Calculated properties

r2SCAN+rVV10 gives an unsupported (101) nanosheet comprising 5 cationic layers of t-ZrO$_2$ (P42/nmc) (indexed on a 3.6 × 3.6 × 5.2 Å cell, with 6 H2O taken up on each face per 45 Å² cell) (remark: not checked against measurements; some molecules are loosely bound and turn easily; sensitive to the arrangement of H) an absolute electrostatic potential energy difference between the vacuum regions on either side of the slab of 0.02 eV and an ionisation potential shift relative to the clean slab (measured from the bulk valence band maximum, averaged over the two faces) of -1.78 eV. PBEsol on r2SCAN+rVV10 geometries predicts that an m-HfO$_2$ (010) slab in vacuum (P21/c, 6 cation layers) (with 4 H2O taken up on each face per 26 Å² cell) (remark: not checked against measurements; some molecules are loosely bound and turn easily; sensitive to the arrangement of H) has an absolute electrostatic potential energy difference between the vacuum regions on either side of the slab of 0.00 eV. LDA on r2SCAN+rVV10 geometries predicts that a free-standing (101) film of 4 cation layers cut from anatase (I41/amd) TiO2 (2×1 cell, with 2 × (O replaced by NH) on each face per 39 Å² cell) (remark: not checked against measurements; sensitive to the arrangement of H) has an absolute electrostatic potential energy difference between the vacuum regions on either side of the slab of 0.01 eV. PBEsol on r2SCAN+rVV10 geometries predicts that a free-standing (112) film of 8 cation layers cut from tetragonal (P42/nmc) Hf0.5Zr0.5O2 (indexed on a 3.6 × 3.6 × 5.2 Å cell, Hf and Zr in alternate planes, with 3 H2O taken up on each face per 37 Å² cell) (remark: not checked against measurements; it may have no barrier to the lower form; some molecules are loosely bound and turn easily; sensitive to the arrangement of H; only metastable) has an absolute electrostatic potential energy difference between the vacuum regions on either side of the slab of 0.01 eV. r2SCAN+rVV10 gives a substrate-free (100) film of beta-Ga$_2$O$_3$ (C2/m) made up of 6 cationic layers (indexed on a 12.2 × 3.0 × 5.8 Å cell, 2×1 cell, with 2 H2O taken up on each face per 35 Å² cell) (remark: not checked against measurements; sensitive to the arrangement of H) an absolute electrostatic potential energy difference between the vacuum regions on either side of the slab of 0.41 eV and an ionisation potential shift relative to the clean slab (measured from the bulk valence band maximum, averaged over the two faces) of -1.11 eV.